{"formula": "Ba2Mn2CuGaP4", "sg": "P42/nmc", "xc": "r2SCAN", "maximum on-site magnetic moment [μB]": 3.66, "μ_0M_s [T]": 0.00, "abs((N_↑ − N_↓)/(N_↑ + N_↓)) at E_F [%]": 0.0, "ferromagnetic stabilization energy relative to the lowest competing magnetic order [meV per magnetic atom]": -505}
{"formula": "YIn2N3", "sg": "Cmc21", "xc": "r2SCAN", "ρ [g/cm3]": 6.10, "E_hull (compound itself excluded from the hull) [meV/atom]": 83, "energy of cohesion [eV/atom]": 4.52}
{"formula": "InSnI3", "sg": "Cmcm", "xc": "r2SCAN", "mean atomic volume [Å3/atom]": 40}
{"formula": "PaIr2Ga", "sg": "P63/mmc", "xc": "PBEsol, Reuss's bound at 300 K", "Reuss-averaged bulk modulus at 300 K (PBEsol) [GPa]": 201.2}
{"formula": "Ra3AsI3", "sg": "R3c", "xc": "r2SCAN+rVV10", "ρ [g/cm3]": 6.26, "E_hull (compound itself excluded from the hull) [meV/atom]": 3, "energy of cohesion [eV/atom]": 3.59}
{"formula": "NaAlF4", "sg": "Cmcm", "xc": "r2SCAN", "formation enthalpy [eV/atom]": -3.6}
{"formula": "Li2Co2SnS5", "sg": "C2", "xc": "r2SCAN", "magnetic moment [μB/atom]": 0.0}
{"formula": "Ba3Fe(CN)3", "sg": "P63/m", "xc": "r2SCAN", "magnetic moment [μB/atom]": 0.0}
{"formula": "RbBrF4", "sg": "Amm2", "xc": "r2SCAN", "mean atomic volume [Å3/atom]": 21}
{"formula": "double perovskite Sr2YbRuO6", "xc": "r2SCAN", "formation enthalpy [eV/atom]": -2.6}
{"formula": "RbCa(O2)3", "sg": "Pm-3", "xc": "r2SCAN", "ρ [g/cm3]": 3.25, "E_hull (compound itself excluded from the hull) [meV/atom]": 8, "energy of cohesion [eV/atom]": 3.65}
{"formula": "Cs2Sn2S5", "sg": "R3", "xc": "r2SCAN+rVV10", "ρ [g/cm3]": 3.43, "energy of cohesion [eV/atom]": 3.55}